Calculated properties

compound; space group; system; theory; mean surface energy [J/m²]; mean tensile surface stress averaged over directions [N/m]
Pt₇Cu(100) slab; No. 225; terminated by Pt₃Cu over 4 Pt and, on the other side, terminated by 4 Pt over Pt₃Cu; r2SCAN meta-GGA; 2.13; 3.0